Q: What does r2SCAN give for a (100) slab of CMo2NTi2 (Imm2, orthorhombic) (4.2 Å film) (remark: doubtful: it includes the strain energy of another functional's geometry)?
A: The surface energy is 2.08 J/m².

Q: What does CHGNet 0.3.0 (machine-learned potential) give for the (11-20) surface of Ti2CSn MAX phase (P63/mmc) (4.8 Å film)?
A: The surface energy is 1.51 J/m².

Task: estimate the LDA result for a (110) slab of intermetallic TiAu4 (I4/m, tetragonal) (13.7 Å film) (remark: doubtful: it includes the strain energy of another functional's geometry).
Answer: surface energy 1.70 J/m²

Q: What does PBE give for a (111) slab of CaF2-type NiSi2 (15.6 Å film) (remark: doubtful: it includes the strain energy of another functional's geometry)?
A: The surface energy is 1.09 J/m².